Computed values

Formula  Symmetry  Theory  Quasiparticle residue at the top of the valence band  QP renormalization factor Z_CBM
trigonal AlF6LiYb  P-31c, no. 163  GW (G0W0@HSE06)  0.81  0.91
CuCdAlS3  Cm  GW (G0W0@r2SCAN)  0.72  0.80
orthorhombic CuMgP  Pnma, no. 62  GW (G0W0@HSE06)  0.77  0.79
triclinic Ag2O7W2  P-1, no. 2  GW (G0W0@r2SCAN)  0.74  0.79